With r2SCAN, we obtain for AgO8PuS2 [C2/m] a S–O nearest-neighbor distance of 1.44 angstrom, an Ag–O nearest-neighbor distance of 2.39 angstrom and a Pu–O nearest-neighbor distance of 2.39 angstrom.
Calculations on Ca2Ni4IrSb3 [P-4m2] with r2SCAN yield a Ni–Ir nearest-neighbor distance of 2.49 angstrom, a Ni–Sb nearest-neighbor distance of 2.49 angstrom and a Ca–Ni nearest-neighbor distance of 3.23 angstrom.
Calculations on Pt2RhZn8 [Immm] with r2SCAN yield a Rh–Zn nearest-neighbor distance of 2.57 angstrom, a Pt–Zn nearest-neighbor distance of 2.60 angstrom and a shortest Zn–Zn bond length of 2.62 angstrom.
With r2SCAN+U, we obtain for CaCoMg30O32 [P4/mmm] a Mg–O nearest-neighbor distance of 2.01 angstrom, a Co–O nearest-neighbor distance of 2.12 angstrom and a Ca–O nearest-neighbor distance of 2.22 angstrom.